Simulation summary

WOF4 [C2/c, No. 15] was studied in DFT-HSE06 (remark: doubtful: it includes the strain energy of another functional's geometry), where its formation energy equals -2.60 eV/atom. Measurements on WOF4 (C2/m) find a formation enthalpy of -333.3 kcal/mol, or -2.409 eV/atom (298 K).
Within PET-OMAD-S (machine-learned potential), SbSe2 [R-3m, No. 166] (remark: doubtful: it includes the strain energy of another functional's geometry) is found to have a formation energy of -0.16 eV/atom.
ScGe3BiTe6 [R3m, No. 160] was studied in rev-vdW-DF2, where its formation energy equals -0.35 eV/atom.
MgCdHgTe3 [C2221, No. 20] was studied in PET-MAD-S 1.6+D3(BJ) (machine-learned potential), where its formation energy equals -0.60 eV/atom.
CuPbSeF [P4/nmm] was studied in DFT-HSE06 (remark: doubtful: it includes the strain energy of another functional's geometry), where its formation energy equals -1.14 eV/atom.
Re3Se2Te4 [P3m1, No. 156] was studied in PET-OMat-S (machine-learned potential) (remark: doubtful: it includes the strain energy of another functional's geometry), where its formation energy equals 0.11 eV/atom.
Within WC, TiRuRhAl [F-43m, No. 216] (remark: doubtful: it includes the strain energy of another functional's geometry) is found to have a formation energy of -0.96 eV/atom.
Within rSCAN, Ge6SiC [P3m1, No. 156] (remark: doubtful: it includes the strain energy of another functional's geometry) is found to have a formation energy of 0.34 eV/atom.
AgInGeSe4 [I-4, No. 82] was studied in GAM, where its formation energy equals -0.32 eV/atom.
Within r²SCAN+rVV10, K2AsGeH [P21/m, No. 11] is found to have a formation energy of -0.41 eV/atom.
Ta2SnTe4 [Imm2, No. 44] was studied in PET-OMat-S (machine-learned potential), where its formation energy equals -0.24 eV/atom.
Within MS1, Rh7Ge [Pmm2] (remark: doubtful: it includes the strain energy of another functional's geometry) is found to have a formation energy of -0.10 eV/atom.
Within DFT-r2SCAN, Ta6W5Mo [Immm, No. 71] is found to have a formation energy of -0.11 eV/atom.
V2ZrTaW4Si4 [Amm2] was studied in r²SCAN+SOC, where its formation energy equals -0.35 eV/atom.
Hf4CN [Cmmm, No. 65] was studied in LAK (remark: doubtful: it includes the strain energy of another functional's geometry), where its formation energy equals -1.00 eV/atom.
HfVZr3S10 [P3m1] was studied in rev-vdW-DF2, where its formation energy equals -1.53 eV/atom.